First-principles data

crystal  space group  method  result
monoclinic Ba<sub>3</sub>Sn<sub>4</sub>Ge<sub>2</sub>  C2/m  r2SCAN  germanium electric field gradient (V<sub>zz</sub>) -4.72 ×10²¹ V/m²; electric field gradient asymmetry η at the germanium nucleus 0.42; absolute value of eQV_zz/h at the germanium nucleus 22.4 MHz; highest-frequency Ge NQR line 3.67 MHz
triclinic C<sub>16</sub>H<sub>14</sub>N<sub>2</sub>O  P-1  r2SCAN+rVV10  nitrogen 2p occupation number per atom 3.5; occupied N 2p band center relative to the valence band maximum -5.76 eV
Cu3PO4  I-42m  r2SCAN  bare plasma frequency ω<sub>pl</sub> 0.81 eV; rms band velocity at the Fermi level 1.68 ×10⁵ m/s; bulk resistivity × electron mean free path 186 ×10⁻¹⁶ Ω m²; smallest principal plasma frequency 0.75 eV; maximum plasma energy ħω_p 0.84 eV; resistivity–mean free path product along the best axis 166 ×10⁻¹⁶ Ω m²
tetragonal Ca<sub>4</sub>Ni<sub>3</sub>Bi<sub>8</sub>  P-4m2  r2SCAN+rVV10  unscreened intraband plasma energy 4.85 eV; lowest bare plasma energy over all polarisations 1.50 eV; energy of the lowest plasmon mode 13.84 eV; negative of the ratio of the real to the imaginary part of the permittivity at 633 nm 1.1; solar-weighted absorptance of an optically thick sample 34 %; daylight transmittance of a 10 nm film 48 %
C8H24N2O4S  P42/nmc  r2SCAN+rVV10  oxygen electric field gradient (V<sub>zz</sub>) 13.2 ×10²¹ V/m²; electric field gradient asymmetry η at the oxygen nucleus 0.00; absolute value of eQV_zz/h at the oxygen nucleus 8.17 MHz; highest-frequency O NQR line 2.45 MHz; nitrogen electric field gradient (V<sub>zz</sub>) -0.28 ×10²¹ V/m²; electric field gradient asymmetry η at the nitrogen nucleus 0.89
hexagonal Rb<sub>3</sub>K<sub>3</sub>Te<sub>2</sub>S<sub>4</sub>  P-62m  r2SCAN+rVV10  volume per atom 36 Å³/atom
monoclinic Y<sub>2</sub>Zn<sub>2</sub>InAl  Cm  r2SCAN  bulk resistivity times mean free path along the axis where the product is largest 26.7 ×10⁻¹⁶ Ω m²; transport spin polarization 10 %
Gd3RhAl3Ge2  P-62m  r2SCAN  gadolinium 5d occupation number per atom 2.2; Gd 5d-band center vs. E<sub>F</sub> (occupied states) -2.76 eV; gadolinium 4f occupation number per atom 7.0; Gd 4f-band center vs. E<sub>F</sub> (occupied states) -5.39 eV; rhodium 4d occupation number per atom 8.3; Rh 4d-band center vs. E<sub>F</sub> (occupied states) -3.00 eV
monoclinic Y<sub>4</sub>NiTeSe<sub>2</sub>  P2/m  r2SCAN+rVV10  ΔE<sub>f</sub> -1.5 eV atom⁻¹
Ca3Th2ZrN6  C2/m  r2SCAN shifted to the HSE06 gap  refractive index at 35° from [001] at a wavelength of 589 nm 2.75; refractive index for 589 nm light polarised parallel to the b-axis 3.06; real part of the refractive index at 589 nm with the electric field 48° off the a axis 3.24
La4GaGe3  Pmm2  r2SCAN  N_5d(E<sub>F</sub>) of La in states/(eV·La atom) 0.60; N_4f(E<sub>F</sub>) of La in states/(eV·La atom) 0.066; N_4s(E<sub>F</sub>) of Ga in states/(eV·Ga atom) 0.014; N_4p(E<sub>F</sub>) of Ga in states/(eV·Ga atom) 0.17; N_4s(E<sub>F</sub>) of Ge in states/(eV·Ge atom) 0.025; N_4p(E<sub>F</sub>) of Ge in states/(eV·Ge atom) 0.18
Cs2TlCu2Cl6  C2/m  r2SCAN+U+rVV10  ΔE<sub>f</sub> -1.4 eV atom⁻¹
rhombohedral CoW<sub>3</sub>(PO<sub>4</sub>)<sub>6</sub>  R3  r2SCAN+U  CBM effective mass 3.40 m_0
orthorhombic ordered SrGe<sub>0.25</sub>Si<sub>0.75</sub>  Pmm2  r2SCAN  real relative permittivity (n² − k²) at 633 nm 13; absorptive part ε<sub>2</sub> of the complex permittivity for 633 nm light 7.4
orthorhombic CaMgAuAl  Cmc2<sub>1</sub>  r2SCAN  λ<sub>dip</sub> (reflectance) 660 nm; reflectivity at the dip 51 %
tetragonal Mg<sub>5</sub>AgZn<sub>2</sub>  I4/mcm  r2SCAN  small-sphere absorption in water over the 400–700 nm range 7.0 μm²/μm³; small-sphere absorption in water over the 700–1350 nm range 1.2 μm²/μm³
La10Ga3As3  P-62m  r2SCAN  absolute value of eQV_zz/h at the arsenic nucleus 49.8 MHz; highest-frequency As NQR line 26.4 MHz
rhombohedral Cs<sub>2</sub>LiRh<sub>3</sub>F<sub>12</sub>  R-3m  r2SCAN  volume per atom 15 Å³/atom
monoclinic InOsO<sub>4</sub>  P2<sub>1</sub>/c  r2SCAN  m<sub>e</sub>* (DOS) 1.6 m_0; conduction band effective density of states N<sub>c</sub> at 300 K 4.9e+19 cm^-3; E(next same-spin CB) − E(lowest CB) 0.66 eV; effective mass (holes) 2.4 m_0; m<sub>dh</sub>* 5.1 m_0; effective DOS N<sub>v</sub> (T = 300 K) 2.9e+20 cm^-3
orthorhombic NbV<sub>2</sub>MoTe<sub>8</sub>  Pmm2  HSE06  computed band gap 0.0 eV
tetragonal SrPt<sub>2</sub>ZnGa  I-4m2  r2SCAN  platinum 5d occupation number per atom 9.2; Pt 5d-band center vs. E<sub>F</sub> (occupied states) -3.32 eV; zinc 3d occupation number per atom 10; Zn 3d-band center vs. E<sub>F</sub> (occupied states) -7.36 eV; gallium 4s occupation number per atom 1.4; Ga 4s-band center vs. E<sub>F</sub> (occupied states) -6.63 eV
C14H8N2  P21/c  r2SCAN+rVV10  CBM effective mass 3.30 m_0
tetragonal SrMgInSn<sub>2</sub>  I-4m2  r2SCAN  Bader partial charge averaged over Sr sites 1.41 e; Bader partial charge averaged over Mg sites 1.50 e; Bader partial charge averaged over In sites -0.34 e; Bader partial charge averaged over Sn sites -1.29 e
tetragonal Sc<sub>2</sub>ZrGaC  P4/mmm  r2SCAN  N_3d(E<sub>F</sub>) of Sc in states/(eV·Sc atom) 0.48; N_4d(E<sub>F</sub>) of Zr in states/(eV·Zr atom) 0.76; N_4s(E<sub>F</sub>) of Ga in states/(eV·Ga atom) 0.001; N_4p(E<sub>F</sub>) of Ga in states/(eV·Ga atom) 0.021; N_2p(E<sub>F</sub>) of C in states/(eV·C atom) 0.055
Sr2ZnS3  Pnma  r2SCAN  electron mass parallel to the b-axis 0.28 m_0; m<sub>e</sub>*[100] 0.59 m_0; electron effective mass along [001] 1.0 m_0
Y<sub>3</sub>In<sub>2</sub>Ga<sub>3</sub>O<sub>12</sub> garnet  -  r2SCAN  average Bader volume of Y 12.3 Å³; average Bader volume of In 11.3 Å³; average Bader volume of Ga 8.9 Å³; average Bader volume of O 13.6 Å³
monoclinic Sc<sub>4</sub>AuAsTe<sub>2</sub>  P2/m  r2SCAN  arsenic electric field gradient (V<sub>zz</sub>) 0.91 ×10²¹ V/m²; electric field gradient asymmetry η at the arsenic nucleus 0.90; absolute value of eQV_zz/h at the arsenic nucleus 6.87 MHz; highest-frequency As NQR line 3.88 MHz
rhombohedral LiTlSn<sub>2</sub>Br<sub>6</sub>  R3  r2SCAN+rVV10  bromine 4p occupation number per atom 5.4; occupied Br 4p band center relative to the valence band maximum -2.87 eV
KAg2AsBr6  R3  r2SCAN+rVV10  distance to the convex hull 56 meV/atom; atomisation energy per atom 2.63 eV atom⁻¹; ρ 4.57 g/cm3
tetragonal La<sub>2</sub>AgGa  P4/mmm  r2SCAN  NN La–Ag separation 3.29 Å; NN La–Ga separation 3.29 Å
rhombohedral Ag<sub>2</sub>Zn<sub>5</sub>  R-3m  r2SCAN  bare plasma frequency ω<sub>pl</sub> 8.28 eV; rms band velocity at the Fermi level 14.0 ×10⁵ m/s; bulk resistivity × electron mean free path 10.4 ×10⁻¹⁶ Ω m²; smallest principal plasma frequency 7.72 eV; maximum plasma energy ħω_p 8.55 eV; resistivity–mean free path product along the best axis 9.92 ×10⁻¹⁶ Ω m²
CaPdAl3  Pnma  r2SCAN  volume per atom 19 Å³/atom